compound, symmetry, system, method, remark, result, expt.
hexagonal Laves phase zirconium dialuminide, -, -, r²SCAN, -, theoretical density 4.57 g cm⁻³; formation energy with respect to competing phases -55 meV atom⁻¹; cohesive energy 4.90 eV per atom; DOS at the Fermi level 0.30 per eV per atom, "density 4.56 g/cm³ (C14, MgZn2 type Laves phase, calculated from X-ray cell)"
monoclinic Hf5 N5 O2, C2/m, Si_i center, r²SCAN, -, Si binding energy (one added atom) -4.68 eV; ΔV_rel(Si_i) 12.6 Å^3; net cell magnetic moment change ΔM for one added Si atom 0.00 μ_B, -
NbO2F, Cc, (010) surface, "HSE06, as a correction to r2SCAN+rVV10", a learned potential puts a cut that couldn't be used 0.06 J/m² lower, IP_HSE06 9.45 eV; E_vac − EC (HSE06) 5.41 eV, -
orthorhombic Al1 Cd1 Sb1 Te1, Pmn21, -, r2SCAN+rVV10, -, magnetic moment 0.00 Bohr magnetons per atom, -